Computed values

SnCd2SiAs4 in I-42m, no. 121, +2.4% uniaxial strain along [100]
functional: DFT-r2SCAN
volume per atom: 26 Å^3/atom

Mg3Zn3S2Se2Te2 in P1
functional: DFT-HSE06
computed band gap: 2.2 eV

SnSi4GeC4 in Cm, no. 8
functional: DFT-HSE06
volume per atom: 13 Å^3/atom

zinc telluride (ZnTe) in P6_422, no. 181, -1.2% biaxial strain in the (11-20) plane
functional: DFT-HSE06
lattice parameter along the a axis: 4.285 Å
unit-cell edge length c: 9.613 Å
ρ: 6.223 g/cm3
average distance from each atom to its closest neighbor: 2.680 Å
shortest bond length from Te to its first coordination sphere: 2.678 Å
maximum first-shell Te–neighbour separation r_max: 2.694 Å
measured: unstrained ZnTe (cubic, F-43m): density = 5.636 g/cm³ (single crystal, 298 K)

GdScO2 (gadolinium scandium oxide) in R-3m, no. 166
functional: MS-B86bl
magnetic moment: 1.7 μB per atom

Mo-Ti-Al compound MoTiAl2 in P4/mmm, no. 123
functional: DFT-PBEsol
remark: doubtful: differences from other cells or methods may come from unequal k-meshes, smearings or other settings; without LO-TO splitting
highest-frequency Γ mode without LO–TO splitting: 360 cm-1

HfSnO4 (hafnium tin oxide) in I4_1/amd, no. 141
functional: r2SCAN+D3(BJ)-ATM
volume per atom: 13 Å^3/atom

MgPbSSe in C2/m, no. 12
functional: PET-OMat-S (machine-learned potential)
remark: without LO-TO splitting
highest-frequency Γ mode without LO–TO splitting: 312 cm-1

Ca-Ni-Ag compound CaNiAg in Imma, no. 74
functional: DFT-r2SCAN
resistivity ρ at 300 K: 18 μΩ-cm

Mg3ZnSe4 (magnesium zinc selenide) in Cmmm, no. 65
functional: DFT-r2SCAN
formation energy from the elements: -1.2 eV atom⁻¹

Pd-Cd compound Pd5Cd in P2/m, no. 10
functional: OFR2
mean density of states in a window of roughly ±0.4 eV centred on E_F: 1.035 states/eV per atom

Nb-In-Sn compound Nb6InSn in Pm-3, no. 200, +2% uniaxial strain along [001], other dimensions held
functional: r2SCAN+rVV10
mean density of states in a window of roughly ±0.2 eV centred on E_F: 1.381 states/eV per atom
E_strained − E_unstrained: 4.290 meV atom⁻¹
uniaxial tensile stress (negative in compression): 3.989 GPa